We ran PBE+D3(BJ) on an ultrathin sheet of MoSTe (No. 160) (2 layers thick) (remark: doubtful) and found that its work function Φ is 5.8 eV. We ran GGA-PBEsol on W3Ta2MoB2P2 (Pm) and found that its avg. distance from Mo to its 4 NNs is 2.322 angstrom and its avg. distance from Ta to its 4 NNs is 2.413 angstrom. We ran GGA-PBE on the (001) surface plane of Mo₆W (No. 12) (15.7 Å thick layer) and found that its work function Φ is 3.8 eV. When NdLaB₈C₄ (No. 139) is calculated with LDA (remark: not the ground state), the electronic density of states near the Fermi level (within about 0.4 eV) is 0.712 states/eV per atom, the spin polarisation near the Fermi level is 61.86 %, the largest atomic spin magnetic moment is 3.100 Bohr magnetons and the mixing energy relative to LaB₄C₂ and NdB₄C₂ in the P4/mmm structure is -0.356 meV/atom. When a Sn atom occupying a Bi lattice site in InGa₂As₂Bi (No. 156) (on 1 of 4 sublattice sites) is calculated with LDA (remark: doubtful: it includes the strain energy of another functional's geometry), the substitutional energy is -0.3 eV. When a neutral S interstitial in WMoS4 (P-6m2) (24-atom cell, from the pure elements) is calculated with rev-vdW-DF2, the energy of formation is 2.7 eV. When the (11-20) surface plane of GaAlSbBi (No. 160) (9.0 Å thick layer) is calculated with HSE06+D3(BJ), the electron affinity (EA) is 3.6 eV. We ran GGA-PBE on Zr₃Hf₃CN₅ (No. 8) and found that its electronic density of states near the Fermi level (within about 0.4 eV) is 0.261 states/eV per atom. We ran PET-OMAD-S (machine-learned potential) on a neutral Re vacancy in ReW₃ (No. 223) (supercell size: 32 atoms, chemical potential limit: Re-rich) and found that its energy of formation is 3.9 eV. When a neutral Hf vacancy in δ-hafnium mononitride (supercell size: 32 atoms, chemical potential limit: N-rich) is calculated with MACE-MPA-0 (machine-learned potential), the energy of formation is -1.7 eV. When an ultrathin sheet of WSSe (No. 156) (4 layers thick) is calculated with LDA (remark: doubtful), the work function Φ is 4.7 eV. When Z-phase CrNbN is calculated with rSCAN, the electronic density of states near the Fermi level (within about 0.4 eV) is 0.366 states/eV per atom.